Computed values

Crystal	System	Method	Remark	Substitutional hydrogen energy relative to the most stable hydrogen state there [eV]	Energy penalty for interstitial occupancy by H relative to its most stable state there [eV]
H diffusion along the coincidence interface of Ir(111) with N-terminated TiN(111)	matched at 16:13 surface cells, rotated by 13.9°, TiN strained by 0.8% and 0.8%	r2SCAN	this method missed its lab check; an idealized interface	0.39	0.00